DFT results

When Y4AgSeS2 (P2/m, monoclinic) is calculated with r2SCAN (remark: metallic, and in good metals electrons carry most of the heat), the bulk modulus divided by modulus of rigidity is 2.25, the speed of longitudinal sound waves is 4.87 km s⁻¹, the transverse sound velocity is 2.57 km s⁻¹, the average acoustic velocity is 2.88 km s⁻¹, the Debye temperature θD is 301 K and the minimum lattice contribution to the thermal conductivity is 0.69 W/(m·K).
When RbTl2MnBr6 (P1, triclinic) is calculated with r²SCAN+U+rVV10, the conduction-band density-of-states effective mass is 2.2 mₑ, the effective density of states at the conduction band edge at room temperature is 8.3e+19 cm⁻³, the energy separation to the next conduction band of the same spin is 0.08 eV, the exchange splitting between the conduction band minima of the two spin channels is 2.79 eV, the mh* is 2.6 mₑ and the DOS effective mass m*_DOS (holes) is 1.7 mₑ.
We ran r²SCAN+U on LaMoO4 (C2/c, monoclinic) and found that its E_form is -2.87 eV per atom.
When SrCaAg2P2 (P-3m1) is calculated with r2SCAN, the m* of holes parallel to the (001) plane is 0.13 mₑ and the c-axis hole effective mass is 0.86 mₑ.
We ran r2SCAN on BaMgIn2Sn (Imm2, orthorhombic) and found that its number of electrons in occupied 5p states per Ba atom is 6.0, its band center ε_5p − EF of occupied Ba states is -14.39 eV, its number of electrons in occupied 5s states per In atom is 1.2, its band center ε_5s − EF of occupied In states is -6.09 eV, its number of electrons in occupied 5p states per In atom is 2.6 and its band center ε_5p − EF of occupied In states is -2.88 eV.
We ran r2SCAN on Y4Mg3Cu2 (C2/m, monoclinic) and found that its ρ × λ (worst axis) is 33.4 ×10⁻¹⁶ Ω m².
We ran r2SCAN on La2AuO4 (Cmce) and found that its interband contribution to ε2 at 3 eV is 1.9 and its interband contribution to ε2 at 5 eV is 2.3.
We ran r²SCAN+U on Li8Mn4O11 (P1, triclinic) and found that its largest local spin moment inside an integration sphere is 3.14 μB.
We ran r2SCAN on Y2MgZn16 (R3m, rhombohedral) and found that its mean Bader charge on yttrium atoms is 1.61 e, its mean Bader charge on magnesium atoms is 1.53 e and its mean Bader charge on zinc atoms is -0.30 e.
We ran r²SCAN+U on PbNiOsO6 (P312, trigonal) and found that its unsigned on-site spin magnetic moment (Ni, w/ SOC) is 1.62 μB and its net spin magnetisation including spin-orbit coupling is 1.99 μB per formula unit.
We ran r2SCAN on Ca2Pt2Zn3Ga (Cm, monoclinic) and found that its unscreened intraband plasma energy is 4.50 eV, its lowest of the three principal unscreened plasma energies is 2.62 eV, its lowest plasmon energy is 12.11 eV, its plasmonic figure of merit −ε′/ε″ at 633 nm is 0.75, its solar absorptance of an opaque sample is 34 % and its luminous transmittance T_lum for a 10 nm thin film is 33 %.
When NpS2Cl2 (C2/m, monoclinic) is calculated with HSE06, the theoretical minimum direct energy gap is 1.97 eV.
We ran r2SCAN on La5NiGa2 (Pbam, orthorhombic) and found that its principal component of the electric field gradient at the nickel site is 10.4 ×10²¹ V/m², its electric field gradient asymmetry η at the nickel nucleus is 0.02, its magnitude of e²qQ/h at the Ni site is 40.9 MHz, its highest nuclear quadrupole resonance frequency of nickel is 20.4 MHz, its principal component of the electric field gradient at the gallium site is 1.85 ×10²¹ V/m² and its electric field gradient asymmetry η at the gallium nucleus is 0.63.
When Ti6GaC (R-3, rhombohedral) is calculated with r2SCAN, the ρ × λ (worst axis) is 29.2 ×10⁻¹⁶ Ω m² and the transport spin polarisation is 24 %.
We ran r2SCAN on Cu6TiGeSe8 (F-43m, cubic) and found that its unscreened intraband plasma energy is 1.69 eV, its lowest plasmon energy is 1.07 eV, its width of the transparency window above the plasmon is 0.00 eV, its solar absorptance of an opaque sample is 65 %, its luminous transmittance T_lum for a 10 nm thin film is 43 % and its mean interband ε″ (800–2500 nm) is 8.3.
When Tl3In2Br6 (C2/m, monoclinic) is calculated with r²SCAN+rVV10, the unscreened intraband plasma energy is 1.87 eV, the lowest of the three principal unscreened plasma energies is 0.09 eV, the lowest plasmon energy is 0.96 eV, the onset of interband transitions is 2.91 eV, the width of the transparency window above the plasmon is 1.95 eV and the solar absorptance of an opaque sample is 79 %.